Computed values

Calculations on a thin film exposing the (110) face of MgF2 (magnesium fluoride) (approximately 10 Å thick, with Br on the outermost F sites) with PBEsol yield an average nearest-neighbor distance ⟨d_NN⟩ of 2.041 Å, a distance between the outermost atomic planes of 10.69 Å and a distance from a substituted site to the nearest host atom in the film of 2.493 Å.
Calculations on the (110) facet of TiNiAl2 intermetallic (#123) (film 10.0 angstroms in thickness) with PBEsol yield an average nearest-neighbor distance ⟨d_NN⟩ of 2.511 Å, a z_max − z_min of the slab's atomic positions of 8.070 Å and a minimum interatomic distance of 2.382 Å.
With PBEsol, we obtain for UPS (100) (#129) (film 5.6 angstroms in thickness) an average nearest-neighbor distance ⟨d_NN⟩ of 2.593 Å, a z_max − z_min of the slab's atomic positions of 3.776 Å and a minimum interatomic distance of 2.513 Å.
Calculations on the (001) facet of Nb3Al2C (niobium aluminum carbide) (#213) (film 5.3 angstroms in thickness) with r2SCAN yield an average nearest-neighbor distance ⟨d_NN⟩ of 2.273 Å, a z_max − z_min of the slab's atomic positions of 4.503 Å and a minimum interatomic distance of 1.988 Å.
With PBEsol, we obtain for the (110) facet of InCu3O2 (indium copper oxide) (#64) (film 4.6 angstroms in thickness) an average nearest-neighbor distance ⟨d_NN⟩ of 1.902 Å, a z_max − z_min of the slab's atomic positions of 2.727 Å and a minimum interatomic distance of 1.805 Å.
With HSE06, we obtain for the (110) facet of La3AgO6 (lanthanum silver oxide) (#10) (film 12.7 angstroms in thickness) an average nearest-neighbor distance ⟨d_NN⟩ of 2.158 Å, a z_max − z_min of the slab's atomic positions of 11.55 Å and a minimum interatomic distance of 1.975 Å.
With HSE06, we obtain for the (010) facet of BaGaTaO5 (barium gallium tantalum oxide) (#15) (film 9.4 angstroms in thickness) an average nearest-neighbor distance ⟨d_NN⟩ of 1.896 Å, a z_max − z_min of the slab's atomic positions of 8.424 Å and a minimum interatomic distance of 1.672 Å.
Calculations on the (10-10) surface of TaMoSi (P-62m) (11.9 Å film) with r2SCAN yield an average nearest-neighbor distance ⟨d_NN⟩ of 2.547 Å, a z_max − z_min of the slab's atomic positions of 10.30 Å and a minimum interatomic distance of 2.424 Å.